{"compound": "IrMgF6", "space_group": "R-3, No. 148", "method": "LDA", "DOS within ~0.2 eV of EF [states/eV per atom]": 0.880, "spin polarisation of the electronic states near the Fermi level [%]": -87.57}
{"compound": "Al4CuAg2Ni", "space_group": "P3m1, No. 156", "method": "r²SCAN-L", "DOS within ~0.2 eV of EF [states/eV per atom]": 0.200}
{"compound": "SnZr", "space_group": "Cmcm, No. 63", "method": "HSE06", "DOS within ~0.2 eV of EF [states/eV per atom]": 0.387, "mean Fermi speed [10⁵ m/s]": 4.165}
{"compound": "GaCu2Mn", "space_group": "P4/mmm, No. 123", "method": "LDA+SOC", "remark": "not the ground state", "DOS within ~0.2 eV of EF [states/eV per atom]": 0.716, "maximum site-projected spin moment [μ_B]": 2.706, "largest absolute orbital contribution to an atom's magnetic moment [μ_B]": 0.022}
{"compound": "AlAu2BO4", "space_group": "I-4, No. 82", "system": "lattice fixed to that of Ag2AlBO4", "method": "PBEsol", "DOS within ~0.2 eV of EF [states/eV per atom]": 0.445}
{"compound": "Mn2CoInN", "space_group": "P4/mmm", "method": "PBEsol", "DOS within ~0.2 eV of EF [states/eV per atom]": 0.917, "spin polarisation of the electronic states near the Fermi level [%]": -18.45, "maximum site-projected spin moment [μ_B]": 1.581}
{"compound": "In5Co4Fe", "space_group": "P4/mmm, No. 123", "method": "optPBE-vdW", "DOS within ~0.2 eV of EF [states/eV per atom]": 0.782, "spin polarisation of the electronic states near the Fermi level [%]": -3.84, "maximum site-projected spin moment [μ_B]": 2.132}
{"compound": "Ge3Sn4", "space_group": "P-3m1, No. 164", "method": "AM05", "remark": "doubtful: the average over energy may be far from the value at the Fermi level itself, and can even change the other way", "DOS within ~0.2 eV of EF [states/eV per atom]": 0.494}
{"compound": "NiCoFe", "space_group": "P3m1, No. 156", "system": "lattice fixed to that of RuCoNi", "method": "HSE06", "remark": "doubtful: the cell isn't fully relaxed", "DOS within ~0.2 eV of EF [states/eV per atom]": 0.519, "spin polarisation of the electronic states near the Fermi level [%]": -55.97, "maximum site-projected spin moment [μ_B]": 3.153}
{"compound": "AlB2-type titanium diboride", "space_group": "P6/mmm, No. 191", "system": "+3.38% [1-100]/[11-20] shear strain", "method": "HSE06", "DOS within ~0.2 eV of EF [states/eV per atom]": 0.097, "E(ε) − E(0) [meV per atom]": 9.604, "shear stress component [GPa]": 10.90}
{"compound": "Co3Ir3W2", "space_group": "P-6m2, No. 187", "method": "LDA (VWN)", "DOS within ~0.2 eV of EF [states/eV per atom]": 0.828, "spin polarisation of the electronic states near the Fermi level [%]": 10.00, "maximum site-projected spin moment [μ_B]": 0.412}
{"compound": "MoIrO5", "space_group": "Amm2, No. 38", "system": "at a pressure of 8 GPa", "method": "LDA", "DOS within ~0.2 eV of EF [states/eV per atom]": 0.257}
{"compound": "Ti4CN3", "space_group": "Cmmm", "system": "+1.6% uniaxial strain along [010], other dimensions held", "method": "r2SCAN", "DOS within ~0.2 eV of EF [states/eV per atom]": 0.370, "E(ε) − E(0) [meV per atom]": 3.934, "uniaxial stress (tension positive) [GPa]": 8.489}
{"compound": "Ag2Pd3", "space_group": "P4/mmm, No. 123", "system": "-1% isotropic strain within the (001) plane", "method": "MVS", "DOS within ~0.2 eV of EF [states/eV per atom]": 0.752}
{"compound": "PdRhAs", "space_group": "P4/nmm, No. 129", "system": "uniaxially strained by +1.6% along [100]", "method": "vdW-DF-cx", "DOS within ~0.2 eV of EF [states/eV per atom]": 0.149}
{"compound": "CrV2ZrC4", "space_group": "R3m, No. 160", "method": "PBEsol", "DOS within ~0.2 eV of EF [states/eV per atom]": 0.579, "spin polarisation of the electronic states near the Fermi level [%]": 16.82, "maximum site-projected spin moment [μ_B]": 1.072}
{"compound": "AuIr5", "space_group": "Cmmm, No. 65", "system": "+2% isotropic strain within the (100) plane", "method": "LDA", "DOS within ~0.2 eV of EF [states/eV per atom]": 1.366}
{"compound": "Sc2PdSb3", "space_group": "P-4m2", "method": "HSE06", "remark": "doubtful", "DOS within ~0.2 eV of EF [states/eV per atom]": 0.419}
{"compound": "1T-tantalum disulfide", "method": "LDA", "DOS within ~0.2 eV of EF [states/eV per atom]": 0.525, "mean Fermi speed [10⁵ m/s]": 5.106}
{"compound": "NiPt3", "space_group": "P63/mmc, No. 194", "system": "at a pressure of 8 GPa", "method": "vdW-DF-cx", "DOS within ~0.2 eV of EF [states/eV per atom]": 1.734, "spin polarisation of the electronic states near the Fermi level [%]": -40.09, "maximum site-projected spin moment [μ_B]": 0.565}
{"compound": "BaSrRhGe", "space_group": "R3m", "system": "-2% biaxial strain in the (0001) plane", "method": "optB88-vdW", "DOS within ~0.2 eV of EF [states/eV per atom]": 0.986}
{"compound": "AlPt2Ti", "space_group": "P4/mmm, No. 123", "system": "-3% isotropic strain within the (001) plane", "method": "WC", "DOS within ~0.2 eV of EF [states/eV per atom]": 0.520, "mean Fermi speed [10⁵ m/s]": 4.478}
{"compound": "Cr2Ca2O5", "space_group": "P4/mmm, No. 123", "method": "r2SCAN", "remark": "not the ground state", "DOS within ~0.2 eV of EF [states/eV per atom]": 0.290, "spin polarisation of the electronic states near the Fermi level [%]": 99.82, "maximum site-projected spin moment [μ_B]": 2.401}
{"compound": "PtMo3B4", "space_group": "Pmmm, No. 47", "method": "WC", "DOS within ~0.2 eV of EF [states/eV per atom]": 0.492}